Simulation summary

the fluorite-type Ga₂Au(111) surface (7.0 Å thick layer) was studied in DFT (r2SCAN), where its mean density of states in a window of roughly ±0.2 eV centred on E_F equals 0.382 states/eV per atom. Al substituting for Si (site 9 of 9) in CSi3 (Pm) (1 in 18) was studied in DFT (PBEsol), where its mean density of states in a window of roughly ±0.4 eV centred on E_F equals 0.129 states/eV per atom.